First-principles data

titanium tin bismuth nitride (Ti4SnBiN2) in P-6m2, #187, neutral Bi vacancy, 32-atom host supercell, chemical potentials taken from the elemental phases by PBEsol (remark: doubtful) => defect formation energy 0.69 eV
Ti4AlSiC2 in P-6m2, #187, neutral C self-interstitial, 32-atom host supercell, chemical potentials taken from the elemental phases by PBEsol => defect formation energy 1.16 eV